Q: What does r2SCAN give for interstitial B at the coincidence interface of tetragonal MoSi2(110) with β-Si3N4(0001) (one solute atom per 0.53 nm², matched at 3:1 surface cells, rotated by 29.9°, Si3N4 strained by 3.1% and 2.8%) (remark: not checked against measurements; an idealized interface, with no sites tried inside the Si3N4; the fracture surfaces are metastable; may not be fully relaxed)?
A: The free-surface segregation energy (interstitial, bulk MoSi2 reference, solute on the MoSi2 fracture face, negative = binding) is -1.66 eV.

Q: What does r2SCAN give for the interfacial N interstitial in the coincidence cell of tetragonal MoSi2(110) on Ta-terminated WC-type TaN(0001) (solute coverage 1 atom per 0.71 nm², 4:9 coincidence cell, 0.1° rotation, TaN strained 2.8% and 2.5%) (remark: not checked against measurements; an idealized interface, with no sites tried inside the TaN; the host has moments that may be an artifact; the conductor would break within itself first)?
A: The free-surface segregation energy (interstitial, bulk MoSi2 reference, solute on the MoSi2 fracture face, negative = binding) is -4.69 eV.

Task: estimate the r2SCAN result for interstitial F at the coincidence interface of tetragonal MoSi2(110) with Ti(0001) (1 solute per 0.71 nm², 4:9 surface unit cell match, twist angle 0.1°, Ti strain 2.8% and 2.5%) (remark: not checked against measurements; an idealized interface, with no sites tried inside the Ti; the conductor would break within itself first).
Answer: free-surface segregation energy (interstitial, bulk MoSi2 reference, solute on the MoSi2 fracture face, negative = binding) -6.34 eV